Computed values

Cd6S5Se in P1 was studied in BLYP+D3, where its volume equals 26.2 Å³ per atom.
H substituting for O in cubic Ag2O in Pn-3m (1 in 8) was studied in PBEsol, where its mean distance from the doped site to its 4 nearest neighbours equals 1.862 Å and its change in volume per atom equals -6.321 %.
A slab model of the (110) surface of ScTaGaAl (about 7 Å thick (on the ordered crystal's own axes)) was studied in PBEsol, where its work function equals 4.11 eV.
Within RPBE, the point defect Te_Br in CsK₃Br₄ in #229 (1 in 16) is found to have a net spin moment of the cell of 0.994 μB and a largest spin moment on one atom of 0.422 μB.